Simulation summary

CrHfP, (001) slab, about 8 Å thick, with Zr for the outermost Hf / DFT (r2SCAN) / workfunction 3.7 eV
ordered LaAu2ZnAl0.5Ga0.5 (#21) / DFT (PBEsol) / density of states within about 0.4 eV of the Fermi energy 0.609 states/eV per atom / max. Γ phonon freq. (computed cell) 266.1 cm-1 / LaAu2ZnAl–LaAu2ZnGa mixing energy (I-4m2 endmembers as reference) -1.471 meV per atom
FKO6Te3 (#148), neutral potassium vacancy defect (v_K), 44-atom cell / DFT (r2SCAN) / average nearest-neighbor outward relaxation at the defect site 0.056 angstrom / largest displacement of a host atom 0.081 angstrom
Sc5BiSb3Te (Cmcm) / DFT (r2SCAN) / formation enthalpy -1.1 eV atom⁻¹
ordered Ba0.5Sr1.5Cu (#12), zinc atom occupying a copper lattice site (Zn_Cu) (site 2 of 2), 1 in 12 / HISS / density of states within about 0.4 eV of the Fermi energy 0.735 states/eV per atom
MgPdSi2Sr (#119), neutral antisite palladium on the magnesium sublattice (Pd_Mg), 25-atom cell / WC / density of states within about 0.4 eV of the Fermi energy 0.405 states/eV per atom
CaLa2Ru (#12), neutral antisite ruthenium on the lanthanum sublattice (Ru_La) (3-fold site), 24-atom cell / DFT (r2SCAN) / average nearest-neighbor outward relaxation at the defect site 0.276 angstrom / largest displacement of a host atom 0.516 angstrom
PdAu8 (I4/mmm) / EAM (force field) / lowest ω_opt(Γ) (< 0 if imaginary) 65.71 cm-1